r2SCAN predicts that an Ir atom inserted into amorphous SiOCN containing 11% H (charge +1, mean over cells' lowest sites) (remark: the glass is a bond-switching model) has a Bader charge of Ir of -0.23 e and a net spin moment of 0.0 μB.
HISS predicts that interstitial Si near the interface of SiO2 on Si3N4 (6.6 Å into the amorphous Si3N4 from interface 2, bonded to 4 N at charge +4, bonded to 1 H + 2 N + 1 Si at charge -2) (remark: one site in one model; includes a wider rearrangement of the stack; the defect moves or rebonds away from this site; not converged with the cell's size; its depth differs with its charge; the same calculation in HSE06 missed its lab check) has a transition level above valence band of amorphous Si3N4 (0/-2) of 3.84 eV.
HSE06 on r2SCAN geometries predicts that a Zn atom (neighbours O at 1.92, 2.01 and 2.02 Å; H at 1.60 Å; nearest metal Zn at 2.80 Å; 1.6 Å from the defect) at interstitial H (charge -1; as H on metal; nearest metals Zn at 1.6 Å, Zn at 1.7 Å, Ga at 2.7 Å, Zn at 3.0 Å and Ga at 3.5 Å) in amorphous Ga-Zn oxide (Ga:Zn = 1:2) (remark: such values missed their lab check; a learned potential made the glass; usually not the lowest form at this charge; includes a lasting rearrangement of the glass) has a quadrupole coupling C_Q of ⁶⁷Zn of -18.5 MHz and a field-gradient asymmetry η of 0.28.
r2SCAN with semicore states predicts that a Zn atom (bonded to 5 O at 2.00 to 2.14 Å) in amorphous 2:1:3 indium-gallium-zinc oxide (defect-free, quenched sample 7) (remark: such values missed their lab check; a learned potential made the glass) has a quadrupole coupling C_Q of ⁶⁷Zn of 7.4 MHz.
DD-PBE0 predicts that V_O defect in amorphous In-Ga oxide, In/Ga = 1/5 (180-atom sample no. 5, Fermi level at the conduction band minimum, against ½O2) (remark: a learned potential made the glass; not checked against measurements) has a formation energy at the most stable site (charge +2) of 3.92 eV.
r2SCAN+rVV10 on rescaled rev-vdW-DF2 geometries predicts that Si/Ti-terminated Ti5Si3(0001) with one outermost Si atom replaced by Ga (remark: the same calculation in rev-vdW-DF2 missed its lab check on pure metals; the slab may have a lower magnetic state) has a substitution energy (Ga taken from gaseous GaH3 minus 3/2 H2, Si returned to solid Si) of -0.81 eV and a segregation energy (from the like site 5.1 Å deep, negative if this site is favored) of -0.07 eV.
r2SCAN gives the 12 non-hydroxyl O atoms (those within 4 Å of the defect) at interstitial H (charge +1; as a hydroxyl; nearest metals Zn at 2.4 Å, Zn at 2.4 Å, Zn at 2.7 Å, In at 2.8 Å and Ga at 2.9 Å) in underdense amorphous InGaZnO4 of density 5.24 g/cm³ (remark: not checked against measurements; a learned potential made the glass; includes a lasting rearrangement of the glass; without the cell's charged background, about 0.2 eV higher per unit of positive charge) a mean initial-state O 1s binding-energy shift (relative to the same atoms without the defect) of 0.06 eV.
ωB97M-V//ωB97X-D3(BJ) predicts that the gas-phase dissociative ionization e⁻ + Ta(CH2SiMe3)Cl4 → TaCl4 + CH2SiMe3⁺ (rearranged) + 2 e⁻ (remark: not checked against measurements) has a thermochemical threshold energy at 0 K of 8.89 eV.